DFT results

Crystal; Space group; System; Functional; Result
orthorhombic CoMoGe4; Pmc2_1; neutral molybdenum self-interstitial, 24 atoms per supercell; DFT (r2SCAN); DOS within ~0.4 eV of EF 0.378 states/eV per atom
SrO4Cl2; -; nanosheet; SCAN; E_vac − E_VBM 5.02 eV
hexagonal Bi2Si3O9; P6_3/m; substitutional ruthenium impurity at the bismuth site, 1 out of 4; DFT-PBEsol; substitution energy E_sub 4.11 eV
Cu2RhSe4; P2/m; (001) surface, 11.4 Å film; hybrid DFT (HSE06); calculated band-gap energy 0.00 eV